## TiV<sub>3</sub>Sn<sub>2</sub>Ge<sub>2</sub> [#156]
PET-OMat-S (machine-learned potential) results
modulus of rigidity (Hill average): 44.90 GPa
aggregate Young's modulus Y (VRH): 118.3 GPa
C11: 131.0 GPa
C12: 85.25 GPa
C13: 98.32 GPa
C33: 156.3 GPa

## PdNi2In [P4/mmm]
GGA-PBEsol results
electronic density of states near the Fermi level (within about 0.2 eV): 1.015 states/eV per atom
average v<sub>F</sub>: 2.484 10⁵ m/s
spin polarisation of the electronic states near the Fermi level: -43.26 %
max. atomic spin moment m<sub>s</sub>: 0.280 μ_B

## TaTiCo<sub>3</sub>Cu [#160]
r2SCAN+SOC results
electronic density of states near the Fermi level (within about 0.2 eV): 1.145 states/eV per atom

## MnNi<sub>5</sub>Ga<sub>6</sub> [#71], -2% (001) biaxial strain
r²SCAN results
remark: not the ground state; doubtful: it relaxed to a cell whose proportions differ from the given one's by over 8%
volume per atom: 12.1 A^3/atom